## methylated a-SiO₂ representing SiOCH, with surface densities of 2.8 nm⁻² for Si-CH₃ and 1.4 nm⁻² for OH, reaction AlH3(NMe3) → AlH3* + NMe3 (AlH3(NMe3) = trihydrido(trimethylamine)aluminium), 1.45 nm² cell
rev-vdW-DF2//r²SCAN+rVV10 results
remark: r2SCAN+rVV10 missed its lab check on barriers; one patch of a glass that a learned potential made; the saddle may be that of another motion; the slab may have a lower form
reaction barrier from the adsorbed state: 0.85 eV
E_TS − E(separated reactants): 0.10 eV

## otherwise H-terminated Si(001)-(2×1), reaction SiCl2(g) → SiCl2* (addition to dangling bonds; the Si atom bridges the two sites) at the two atoms of one dimer (bare Si and bare Si), 2.36 nm² cell
HSE06-D3(BJ)//r²SCAN+rVV10 results
remark: r2SCAN+rVV10 missed its lab check on barriers; a lower path may exist
energy barrier measured from the adsorbed state: 0.89 eV
saddle-point energy relative to the separated reactants: -1.36 eV
reverse activation energy: 1.50 eV